DFT results

Task: estimate the HSE result for Pb substituting for Mg (site 2 of 3) in CaMg5Pt6 in Cmmm (1 in 15).
Answer: density of electronic states g(E) within roughly 0.4 eV on either side of the Fermi level 0.198 states/eV per atom

Task: estimate the SG4 result for a neutral interstitial C atom (C_i) in PtAg15 intermetallic in P-6m2, #187 (cell size N_atoms = 32).
Answer: density of electronic states g(E) within roughly 0.4 eV on either side of the Fermi level 0.282 states/eV per atom

Task: estimate the r²SCAN result for a (100)-oriented surface of CsLi2Sb (cesium lithium antimonide) in Pmmn, #59 (19.1-Å-thick slab).
Answer: specific surface energy 0.46 J/m²

Q: What does EV93 give for a Sb atom occupying a Se lattice site (Sb_Se) (site 3 of 4) in ordered In0.25Ga0.75Se in Imm2, #44 (on 1 of 16 sublattice sites)?
A: The calculated largest energy gap near the Fermi level is 0.804 eV and the calculated HOMO-LUMO gap is 0.000 eV.

Q: What does HISS give for LiSrP in P-6m2?
A: The calculated band gap is 1.71 eV.

Task: estimate the DFT-LDA result for a (001)-oriented surface of VNiGe (vanadium nickel germanide) in P2_1/m, #11 (13.4-Å-thick slab).
Answer: density of electronic states g(E) within roughly 0.2 eV on either side of the Fermi level 0.785 states/eV per atom

Task: estimate the r2SCAN-L result for CSi2Sn in Ama2, #40.
Answer: ΔHf 0.49 eV per atom

Q: What does r²SCAN give for LaPd3S4 in Pm-3n?
A: The length of lattice vector a is 6.765 Å.
In the lab, it shows a = 6.74 Å (NaPt3O4 type, powder diffraction).

Q: What does GGA-PBEsol give for a (100)-oriented surface of SmRh2Ge2 (samarium rhodium germanide) in I4/mmm, #139 (4.1-Å-thick slab)?
A: The calculated band gap is 0.00 eV.

Q: What does HSE give for rhombohedral AlO3Pr?
A: The calculated band gap is 4.70 eV.

Q: What does HSE give for a (001)-oriented surface of MgTi4O8 (magnesium titanium oxide) in F-43m, #216 (8.4-Å-thick slab)?
A: The calculated band gap is 0.00 eV.

Task: estimate the HSE06+D3(BJ) result for ordered In0.875Ga0.125Se0.625S0.375 in Pm, #6.
Answer: calculated band gap 1.39 eV